DFT results

vdW-DF run on TaWN2 in Imm2, (100) surface, 5.8 Å film finished: average DOS within approximately ±0.2 eV of the Fermi level = 0.634 states/eV per atom